Relaxed structures from a DFT study of Y on La's site next to interstitial O in La2O3 (P-3m1); at a 4-fold site of O

They can include metastable forms, forms that only their symmetry keeps from distorting, and reference structures, such as a clean host or a free molecule. Many lattices were held, and may come from another functional. Learned potentials proposed many of the starting structures, and made any amorphous part.

A supercell with the defect (27 La, 43 O and 1 Y atoms, charge -2), relaxed in r2SCAN:
71
Lattice="9.8381 -3.408 0 1.9676 -10.224 -6.127 -1.9676 10.224 -6.127" pbc="T T T"
O 9.389 -3.21 -12.118
La 7.853 -4.498 -10.759
La -0.044 2.204 -10.765
La 5.898 -1.06 -10.68
Y 1.948 -1.117 -10.63
O 9.955 -5.672 -10.246
O 3.83 -2.202 -10.236
O 1.98 1.033 -10.164
O 7.794 -2.231 -9.971
O 5.949 1.178 -9.98
O 9.824 -7.996 -8.41
O 7.944 -4.6 -8.396
O 3.906 2.33 -8.38
O 5.931 -7.934 -8.286
O 0.025 2.24 -8.312
O 3.925 -4.511 -8.211
O 1.977 -1.138 -8.243
O 5.835 -1.135 -8.207
O 7.882 2.296 -8.221
La 7.872 -9.158 -7.683
La 9.857 -5.759 -7.692
La 1.997 1.175 -7.674
La 0.06 4.556 -7.684
La 3.889 4.608 -7.689
La 1.93 -5.731 -7.605
La 5.954 -5.652 -7.647
La 3.918 -2.272 -7.589
La 7.87 -2.322 -7.594
La 5.869 1.18 -7.597
La 7.817 4.516 -7.464
O 1.641 -3.558 -6.23
O 6.262 -3.639 -6.247
O 3.879 0.301 -6.222
O 5.873 3.424 -6.167
O 2 3.544 -6.25
O 9.812 -10.236 -6.141
O 6.277 -10.04 -6.065
O 3.981 -6.826 -6.091
O 8.002 -6.779 -6.061
O 9.798 -3.44 -6.118
O 7.868 -0.025 -6.081
O 0.081 6.344 -6.087
O 3.917 6.79 -6.108
O 3.992 -2.387 -5.153
La 2.053 -1.051 -4.792
La 5.934 -7.97 -4.66
La 3.958 -4.653 -4.724
La 7.935 2.21 -4.659
La 9.87 -7.872 -4.562
La 7.959 -4.566 -4.606
La 5.853 -1.133 -4.572
La -0.073 2.264 -4.609
La 3.935 2.283 -4.614
La 1.931 5.666 -4.595
O 1.892 1.252 -4.072
O 1.964 -5.699 -4.006
O 5.932 -5.67 -3.987
O 7.837 -2.293 -3.97
O 5.904 1.125 -4.022
O 0.02 4.476 -3.859
O 3.906 4.552 -3.94
O 10.072 -5.57 -3.739
O 3.227 -0.751 -2.892
O 3.94 -4.339 -2.35
O 7.885 -4.586 -2.157
O 5.903 -1.213 -2.198
O 0.029 2.196 -2.145
La 2.074 1.012 -1.603
La 7.858 -2.294 -1.498
La 3.887 -2.185 -1.24
O 1.844 -1.14 -0.584

A supercell with the defect (27 La, 43 O and 1 Y atoms, charge -2), relaxed in HSE06:
71
Lattice="9.8381 -3.408 0 1.9676 -10.224 -6.127 -1.9676 10.224 -6.127" pbc="T T T"
O 9.35 -3.202 -12.097
La 7.852 -4.493 -10.751
La -0.062 2.204 -10.753
La 5.89 -1.051 -10.666
Y 1.934 -1.119 -10.626
O 3.823 -2.197 -10.251
O 9.954 -5.685 -10.245
O 1.974 1.034 -10.176
O 7.78 -2.226 -9.96
O 5.946 1.181 -9.979
O 9.827 -8.007 -8.415
O 7.952 -4.601 -8.401
O 3.903 2.332 -8.395
O 5.935 -7.939 -8.287
O 0.02 2.241 -8.315
O 3.928 -4.502 -8.216
O 1.969 -1.137 -8.24
O 5.824 -1.131 -8.196
O 7.884 2.29 -8.219
La 7.874 -9.165 -7.69
La 9.855 -5.776 -7.7
La 5.954 -5.649 -7.659
La 1.998 1.181 -7.689
La 0.071 4.559 -7.691
La 3.889 4.612 -7.698
La 1.936 -5.732 -7.611
La 3.907 -2.268 -7.598
La 7.869 -2.328 -7.597
La 5.858 1.191 -7.609
La 7.808 4.508 -7.479
O 2.011 3.553 -6.266
O 6.293 -3.658 -6.246
O 1.62 -3.572 -6.242
O 3.853 0.336 -6.224
O 5.88 3.418 -6.186
O 9.815 -10.246 -6.141
O 6.299 -10.035 -6.074
O 4.004 -6.79 -6.086
O 8.011 -6.773 -6.058
O 9.796 -3.424 -6.1
O 0.094 6.313 -6.083
O 3.91 6.788 -6.113
O 7.863 -0.042 -6.049
O 4.001 -2.372 -5.184
La 2.054 -1.045 -4.789
La 5.932 -7.962 -4.659
La 3.965 -4.647 -4.714
La 7.943 2.192 -4.652
La 9.874 -7.869 -4.56
La 7.96 -4.566 -4.605
La 5.874 -1.134 -4.572
La -0.073 2.25 -4.586
La 3.938 2.284 -4.612
La 1.929 5.662 -4.593
O 1.901 1.251 -4.059
O 1.971 -5.693 -4.008
O 5.932 -5.666 -3.981
O 7.839 -2.295 -3.955
O 5.9 1.119 -4.024
O 0.027 4.465 -3.85
O 3.905 4.552 -3.941
O 10.068 -5.579 -3.748
O 3.176 -0.787 -2.873
O 3.942 -4.334 -2.35
O 7.89 -4.584 -2.156
O 5.894 -1.214 -2.206
O 0.036 2.186 -2.132
La 2.087 1.001 -1.616
La 7.854 -2.295 -1.495
La 3.885 -2.185 -1.227
O 1.831 -1.145 -0.569

A supercell with the defect (27 La, 43 O and 1 Y atoms, charge -2), relaxed in PBEsol:
71
Lattice="9.8381 -3.408 0 1.9676 -10.224 -6.127 -1.9676 10.224 -6.127" pbc="T T T"
O 9.353 -3.196 -12.096
La 7.854 -4.491 -10.752
La -0.059 2.204 -10.754
La 5.892 -1.051 -10.668
Y 1.934 -1.119 -10.617
O 9.948 -5.686 -10.237
O 3.824 -2.199 -10.238
O 1.976 1.037 -10.165
O 7.783 -2.229 -9.96
O 5.944 1.183 -9.981
O 9.83 -8.01 -8.417
O 7.95 -4.599 -8.4
O 3.905 2.332 -8.4
O 5.932 -7.941 -8.291
O 0.017 2.241 -8.316
O 3.928 -4.507 -8.222
O 1.966 -1.136 -8.232
O 5.83 -1.128 -8.2
O 7.884 2.286 -8.223
La 7.875 -9.165 -7.689
La 9.853 -5.779 -7.697
La 5.954 -5.648 -7.657
La 2 1.185 -7.686
La 0.077 4.558 -7.691
La 3.892 4.61 -7.697
La 1.936 -5.731 -7.61
La 3.909 -2.27 -7.601
La 7.868 -2.331 -7.597
La 5.855 1.194 -7.611
La 7.807 4.504 -7.48
O 6.291 -3.659 -6.253
O 2.016 3.556 -6.275
O 1.624 -3.576 -6.243
O 3.855 0.344 -6.228
O 5.877 3.415 -6.197
O 9.81 -10.252 -6.144
O 6.299 -10.041 -6.076
O 4.005 -6.783 -6.074
O 8.016 -6.771 -6.059
O 9.79 -3.423 -6.087
O 0.09 6.311 -6.079
O 3.913 6.794 -6.117
O 7.858 -0.047 -6.026
O 4.001 -2.371 -5.19
La 2.05 -1.043 -4.798
La 5.93 -7.961 -4.663
La 3.964 -4.651 -4.716
La 7.945 2.19 -4.655
La 9.873 -7.871 -4.56
La 7.962 -4.568 -4.605
La 5.882 -1.129 -4.582
La -0.078 2.247 -4.587
La 3.939 2.286 -4.614
La 1.93 5.662 -4.594
O 1.905 1.25 -4.058
O 1.97 -5.696 -4.004
O 5.934 -5.667 -3.978
O 5.899 1.123 -4.016
O 7.835 -2.298 -3.948
O 0.028 4.467 -3.852
O 3.909 4.554 -3.941
O 10.063 -5.584 -3.751
O 3.159 -0.792 -2.872
O 3.941 -4.341 -2.347
O 7.893 -4.584 -2.158
O 5.886 -1.21 -2.214
O 0.033 2.188 -2.14
La 2.084 0.995 -1.621
La 7.849 -2.293 -1.494
La 3.887 -2.187 -1.225
O 1.831 -1.147 -0.561

A supercell with the defect (27 La, 43 O and 1 Y atoms, charge -2), relaxed in RPBE:
71
Lattice="9.8381 -3.408 0 1.9676 -10.224 -6.127 -1.9676 10.224 -6.127" pbc="T T T"
O 9.381 -3.204 -12.113
La 7.855 -4.498 -10.76
La -0.044 2.202 -10.764
La 5.897 -1.058 -10.679
Y 1.95 -1.12 -10.629
O 9.956 -5.675 -10.246
O 3.834 -2.204 -10.227
O 1.98 1.032 -10.165
O 7.789 -2.23 -9.969
O 5.95 1.179 -9.98
O 9.824 -7.999 -8.409
O 7.951 -4.603 -8.396
O 3.906 2.335 -8.382
O 5.933 -7.932 -8.282
O 0.026 2.239 -8.306
O 3.926 -4.513 -8.206
O 1.978 -1.138 -8.232
O 5.836 -1.132 -8.198
O 7.884 2.294 -8.218
La 7.874 -9.16 -7.681
La 9.858 -5.763 -7.688
La 2.001 1.177 -7.672
La 0.064 4.555 -7.682
La 3.886 4.612 -7.69
La 1.93 -5.734 -7.603
La 5.957 -5.65 -7.646
La 3.92 -2.273 -7.591
La 7.871 -2.324 -7.592
La 5.867 1.183 -7.597
La 7.814 4.514 -7.47
O 6.271 -3.639 -6.252
O 2.005 3.551 -6.256
O 1.637 -3.566 -6.228
O 3.88 0.313 -6.223
O 5.874 3.426 -6.169
O 9.809 -10.237 -6.144
O 6.281 -10.041 -6.061
O 3.978 -6.828 -6.088
O 8.005 -6.779 -6.059
O 9.798 -3.442 -6.11
O 7.87 -0.029 -6.073
O 0.086 6.342 -6.083
O 3.911 6.79 -6.114
O 3.995 -2.387 -5.151
La 2.049 -1.049 -4.793
La 5.933 -7.969 -4.664
La 3.955 -4.656 -4.724
La 7.938 2.209 -4.659
La 9.871 -7.872 -4.563
La 7.962 -4.569 -4.609
La 5.864 -1.131 -4.581
La -0.075 2.262 -4.611
La 3.938 2.287 -4.617
La 1.933 5.665 -4.595
O 1.894 1.261 -4.075
O 1.963 -5.703 -4.005
O 5.931 -5.668 -3.991
O 7.837 -2.295 -3.971
O 5.905 1.126 -4.024
O 0.024 4.473 -3.858
O 3.908 4.555 -3.941
O 10.075 -5.572 -3.74
O 3.208 -0.755 -2.889
O 3.937 -4.332 -2.355
O 7.886 -4.585 -2.159
O 5.899 -1.215 -2.206
O 0.029 2.193 -2.142
La 2.071 1.015 -1.606
La 7.854 -2.293 -1.497
La 3.886 -2.189 -1.248
O 1.835 -1.139 -0.585
